Computed values

Sc<sub>3</sub>MnRh<sub>4</sub> (space group R-3m, #166) by DFT (r2SCAN) → imaginary dielectric function ε<sub>2</sub> (interband only) at 0.5 eV 41, imaginary dielectric function ε<sub>2</sub> (interband only) at 0.75 eV 55, imaginary dielectric function ε<sub>2</sub> (interband only) at 1 eV 48, imaginary dielectric function ε<sub>2</sub> (interband only) at 1.25 eV 37, imaginary dielectric function ε<sub>2</sub> (interband only) at 1.5 eV 26, imaginary dielectric function ε<sub>2</sub> (interband only) at 2 eV 14
Nb<sub>6</sub>MnGa (space group Pm-3, #200) by DFT (r2SCAN) → magnetic moment on the niobium atom -0.25 Bohr magnetons, magnetic moment on the manganese atom 3.17 Bohr magnetons